DFT results

Task: estimate the rVV10 result for monoclinic SiH2Br2 (#15) (remark: doubtful).
Answer: hole eff. mass (directional harmonic avg.) 2.519 m_e

Task: estimate the SCAN result for tetragonal CaSb2O4 (#139).
Answer: hole eff. mass (directional harmonic avg.) 1.940 m_e

Q: What does rev-vdW-DF2 give for triclinic NbI5 (#2) (2 GPa)?
A: The hole eff. mass (directional harmonic avg.) is 0.443 m_e.

Task: estimate the LDA result for monoclinic ZrMoWO8 (#8) (6 GPa).
Answer: hole eff. mass (directional harmonic avg.) 1.759 m_e

Task: estimate the mTASK result for rhombohedral Cd5Mg2Te7 (#160) (uniaxially strained by -2.4% along [0001]).
Answer: hole eff. mass (directional harmonic avg.) 0.397 m_e

Q: What does MS2 give for rhombohedral KMg4As3 (#166) (in the unit cell of KMg4Sb3)?
A: The hole eff. mass (directional harmonic avg.) is 0.291 m_e.

Task: estimate the PBEsol+D3(BJ) result for monoclinic ordered LiSrAs0.75P0.25 (#6) (2 GPa).
Answer: hole eff. mass (directional harmonic avg.) 0.299 m_e

Q: What does HLE17 give for Ca2AlTaO6 (Fm-3m) (on the lattice of Sr2AlTaO6) (remark: doubtful)?
A: The hole eff. mass (directional harmonic avg.) is 1.356 m_e.

Task: estimate the r2SCAN result for kesterite-type Cu2ZnSnS4.
Answer: hole eff. mass (directional harmonic avg.) 0.322 m_e

Q: What does r2SCAN give for SrPtH4 (Immm)?
A: The hole eff. mass (directional harmonic avg.) is 0.490 m_e.

Q: What does rev-vdW-DF2 give for trigonal HfZr2Se6 (#163) ((0001) in-plane biaxial strain of +2%, no out-of-plane cell relaxation)?
A: The hole eff. mass (directional harmonic avg.) is 0.467 m_e, the E_strain is 7.913 meV atom⁻¹ and the mean in-plane normal stress in the tension-positive convention is 2.496 GPa.

Task: estimate the EV93 result for K4CuAgSbBi (Cm) (+1% uniaxial strain along [001]).
Answer: hole eff. mass (directional harmonic avg.) 1.542 m_e

Q: What does r2SCAN give for HfZrSi2C4 (P3m1)?
A: The hole eff. mass (directional harmonic avg.) is 1.960 m_e and the median ħω of optical transitions is 4.157 eV.

Task: estimate the LMBJ result for cubic KTaO3 (#221) (biaxially strained by -2% in the (110) plane) (remark: doubtful).
Answer: hole eff. mass (directional harmonic avg.) 1.786 m_e

Task: estimate the r2SCAN+rVV10+SOC result for monoclinic C3H9ClPb (#11).
Answer: hole eff. mass (directional harmonic avg.) 2.657 m_e

Task: estimate the TASK result for orthorhombic Ga2STe2 (#44).
Answer: hole eff. mass (directional harmonic avg.) 0.461 m_e